Simulation summary

r2SCAN+rVV10 predicts that tetragonal barium sulfide (Ba2S) (P4/nmm, no. 129) has a mean Bader charge (Ba) of 0.76 e and a mean Bader charge (S) of -1.52 e.
DFT-r2SCAN gives orthorhombic Ce3 In1 Ni1 Pt2 Sn2 (Amm2, no. 38) a mean Bader charge (Ce) of 1.47 e, a mean Bader charge (Ni) of -0.69 e, a mean Bader charge (Pt) of -1.57 e, a mean Bader charge (In) of -0.07 e and a mean Bader charge (Sn) of -0.26 e.
DFT-r2SCAN gives scheelite-type EuVO4 a mean Bader charge (Eu) of 2.20 e, a mean Bader charge (V) of 2.30 e and a mean Bader charge (O) of -1.12 e.
DFT-r2SCAN gives tetragonal Ti-V-Pd compound Ti5VPd4 (P4/mmm, no. 123) a mean Bader charge (Ti) of 1.15 e, a mean Bader charge (V) of -0.65 e and a mean Bader charge (Pd) of -1.28 e.
DFT-r2SCAN gives Mo2Pt (C2/m) a mean Bader charge (Mo) of 0.48 e and a mean Bader charge (Pt) of -0.95 e.
DFT-r2SCAN gives tetragonal W-Fe-Al compound WFe3Al2 (P4/mmm, no. 123) a mean Bader charge (W) of 0.15 e, a mean Bader charge (Fe) of -1.03 e and a mean Bader charge (Al) of 1.47 e.
DFT-r2SCAN gives orthorhombic europium holmium sulfide (EuHo2S4) (Pnma, no. 62) a mean Bader charge (Eu) of 1.54 e, a mean Bader charge (Ho) of 1.96 e and a mean Bader charge (S) of -1.37 e.
r2SCAN+rVV10 predicts that monoclinic bismuth chloride (BiCl) (C2/m, no. 12) has a mean Bader charge (Bi) of 0.63 e and a mean Bader charge (Cl) of -0.63 e.
r2SCAN+rVV10 predicts that monoclinic Cs1 Ge1 Rb1 Se1 Te2 (C2/m, no. 12) has a mean Bader charge (Cs) of 0.78 e, a mean Bader charge (Rb) of 0.80 e, a mean Bader charge (Ge) of 0.71 e, a mean Bader charge (Te) of -0.75 e and a mean Bader charge (Se) of -0.79 e.
DFT-r2SCAN gives rhombohedral Y-Fe-Co compound Y3FeCo8 (R-3m, no. 166) a mean Bader charge (Y) of 1.54 e, a mean Bader charge (Fe) of -0.44 e and a mean Bader charge (Co) of -0.52 e.
DFT-r2SCAN predicts that tetragonal Mn-Au compound MnAu6 (P4/mmm, no. 123) has a mean Bader charge (Mn) of 1.10 e and a mean Bader charge (Au) of -0.18 e.
DFT-r2SCAN predicts that hexagonal nickel tantalum sulfide (NiTa3S6) (P6322, no. 182) has a mean Bader charge (Ni) of 0.79 e, a mean Bader charge (Ta) of 1.72 e and a mean Bader charge (S) of -0.99 e.
DFT-r2SCAN gives orthorhombic Cr-Pd-Pt compound CrPd5Pt2 (Pbam, no. 55) a mean Bader charge (Cr) of 1.13 e, a mean Bader charge (Pd) of -0.05 e and a mean Bader charge (Pt) of -0.43 e.
DFT-r2SCAN predicts that CaYSi4 (Immm) has a mean Bader charge (Ca) of 1.34 e, a mean Bader charge (Y) of 1.63 e and a mean Bader charge (Si) of -0.74 e.
r2SCAN+U predicts that VP3O9 (P212121) has a mean Bader charge (V) of 2.11 e, a mean Bader charge (P) of 3.89 e and a mean Bader charge (O) of -1.53 e.
DFT-r2SCAN gives La2Rh3Cu (R-3m) a mean Bader charge (La) of 1.31 e, a mean Bader charge (Rh) of -0.81 e and a mean Bader charge (Cu) of -0.19 e.
DFT-r2SCAN predicts that tetragonal La-Rh-Ga compound LaRh2Ga2 (P4/nmm, no. 129) has a mean Bader charge (La) of 1.61 e, a mean Bader charge (Rh) of -1.01 e and a mean Bader charge (Ga) of 0.20 e.
DFT-r2SCAN predicts that ilmenite-type CuVO3 (R-3, no. 148) has a mean Bader charge (Cu) of 1.05 e, a mean Bader charge (V) of 2.22 e and a mean Bader charge (O) of -1.09 e.
r2SCAN+rVV10 predicts that triclinic F12 Hg1 Sb2 (P-1, no. 2) has a mean Bader charge (Hg) of 1.45 e, a mean Bader charge (Sb) of 3.39 e and a mean Bader charge (F) of -0.69 e.
r2SCAN+rVV10 gives orthorhombic Ge1 Se4 Sr3 (Pmm2, no. 25) a mean Bader charge (Sr) of 1.50 e, a mean Bader charge (Ge) of 0.71 e and a mean Bader charge (Se) of -1.30 e.
DFT-r2SCAN gives tetragonal Cr-Pt-Al compound CrPt12Al3 (P4/mmm, no. 123) a mean Bader charge (Cr) of 1.19 e, a mean Bader charge (Pt) of -0.64 e and a mean Bader charge (Al) of 2.17 e.
DFT-r2SCAN gives tetragonal magnesium silicide (Mg3Si2) (P4/mbm, no. 127) a mean Bader charge (Mg) of 1.53 e and a mean Bader charge (Si) of -2.29 e.
r2SCAN+rVV10 predicts that rhombohedral Au-Zn-Bi compound AuZnBi (R-3m, no. 166) has a mean Bader charge (Au) of -0.86 e, a mean Bader charge (Zn) of 0.53 e and a mean Bader charge (Bi) of 0.33 e.
DFT-r2SCAN predicts that monoclinic Ge2 K1 O6 Sc1 (C2/c, no. 15) has a mean Bader charge (K) of 0.85 e, a mean Bader charge (Sc) of 2.15 e, a mean Bader charge (Ge) of 2.49 e and a mean Bader charge (O) of -1.33 e.
DFT-r2SCAN predicts that Rb4CeO4 (P-1) has a mean Bader charge (Rb) of 0.82 e, a mean Bader charge (Ce) of 2.14 e and a mean Bader charge (O) of -1.35 e.
DFT-r2SCAN gives orthorhombic Dy-Pt-In compound Dy2Pt7In16 (Cmmm, no. 65) a mean Bader charge (Dy) of 1.59 e, a mean Bader charge (Pt) of -1.43 e and a mean Bader charge (In) of 0.43 e.
DFT-r2SCAN gives rhombohedral Zn-Al compound ZnAl3 (R-3m, no. 166) a mean Bader charge (Zn) of -0.39 e and a mean Bader charge (Al) of 0.13 e.
r2SCAN+rVV10 predicts that monoclinic C6H8KNO4 (C2/c, no. 15) has a mean Bader charge (K) of 0.88 e, a mean Bader charge (C) of 0.38 e, a mean Bader charge (O) of -0.91 e, a mean Bader charge (N) of 0.10 e and a mean Bader charge (H) of 0.05 e.
DFT-r2SCAN gives rhombohedral Ti-Pd-Au compound Ti2Pd3Au3 (R32, no. 155) a mean Bader charge (Ti) of 1.59 e, a mean Bader charge (Pd) of -0.43 e and a mean Bader charge (Au) of -0.63 e.
r2SCAN+U gives monoclinic Cu1 N4 Na2 O12 (P21/c, no. 14) a mean Bader charge (Na) of 0.92 e, a mean Bader charge (Cu) of 1.27 e, a mean Bader charge (N) of 0.91 e and a mean Bader charge (O) of -0.56 e.
r2SCAN+U gives Ca2NbWO6 (P21/c) a mean Bader charge (Ca) of 1.60 e, a mean Bader charge (Nb) of 2.80 e, a mean Bader charge (W) of 2.10 e and a mean Bader charge (O) of -1.35 e.
r2SCAN+rVV10 gives rhombohedral Zn-Sn-Bi compound ZnSn2Bi (R3m, no. 160) a mean Bader charge (Zn) of -0.06 e, a mean Bader charge (Sn) of 0.08 e and a mean Bader charge (Bi) of -0.10 e.